Simulation summary

cubic La-Mg-Ru compound La4MgRu (F-43m) was studied in r²SCAN, where its formation energy equals -0.2 eV per atom.

Within r2SCAN+rVV10, triclinic ZnHPO4·H2O (P-1) is found to have a formation energy of -1.7 eV per atom.

Within r²SCAN, hexagonal Th-Fe compound Th7Fe3 (P63mc) is found to have a formation energy of 0.1 eV per atom.

Within r2SCAN+rVV10, Fr5AgSb2 (R-3m) is found to have a formation energy of -0.5 eV per atom.

Within r²SCAN, tetragonal La-Sc-In compound LaSc2In3 (P4/mmm) is found to have a formation energy of -0.6 eV per atom.

KHfO(AsO4) (C2/c) was studied in r²SCAN, where its formation energy equals -2.5 eV per atom.

cubic Rh-Hf-Sn compound Rh2HfSn (Fm-3m) was studied in r²SCAN, where its formation energy equals -0.8 eV per atom.

Within r2SCAN+rVV10, La2ZnSe4 (Fd-3m) is found to have a formation energy of -1.7 eV per atom.

orthorhombic lithium aluminum boride (LiAlB14) (Imma) was studied in r²SCAN, where its formation energy equals -0.2 eV per atom.

Within r2SCAN+U, rhombohedral CoFe3Cr2(PO4)6 (R3) is found to have a formation energy of -2.2 eV per atom.

Within r2SCAN+rVV10, monoclinic C12H10CdCl2N2O6 (P21/c) is found to have a formation energy of -0.5 eV per atom.

monoclinic thallium protactinium selenide (Tl5PaSe5) (C2/m) was studied in r2SCAN+rVV10, where its formation energy equals -0.8 eV per atom.